With DFT (r2SCAN), we obtain for InCo2Tb in No. 51 a ρλ product along the least favorable axis of 62.3 ×10⁻¹⁶ Ω m². Calculations on LiSr2CoN2 in P42/mnm with DFT (r2SCAN) yield a Co 3d orbital occupancy per atom of 7.6, a DOS-weighted average of E − E_VBM over occupied Co 3d states of -1.73 eV, a N 2p orbital occupancy per atom of 4.7 and a DOS-weighted average of E − E_VBM over occupied N 2p states of -2.50 eV. With r²SCAN+U shifted to the HSE06 gap, we obtain for TiAlMg30O32 in No. 123 a refractive index extrapolated to infinite wavelength of 1.74, a high-frequency relative permittivity of 3.04, an index of refraction n for 589 nm light of 1.77, a long-wavelength refractive-index anisotropy of 0.003, a birefringence at a wavelength of 589 nm of 0.004 and an optical absorption edge at 1 μm⁻¹ (direct transitions only) of 3.76 eV. Calculations on LaCa2Sr in No. 166 with DFT (r2SCAN) yield a ΔHf of 0.1 eV/atom. Calculations on Pt2Y2S7 in No. 227 with DFT (r2SCAN) yield a VB1–VB2 splitting of 0.00 eV. With r²SCAN+rVV10, we obtain for Y4Te2SeS in No. 10 a V/N of 26 Å^3/atom. With r²SCAN+rVV10, we obtain for SrY2Se3 in Immm a ΔHf of -2.1 eV/atom. Calculations on ordered SnSe0.75S0.25 in No. 31 with r²SCAN+SOC yield a spin-orbit-induced spin splitting in the valence band of 57 meV and a spin-orbit-induced spin splitting in the conduction band of 77 meV.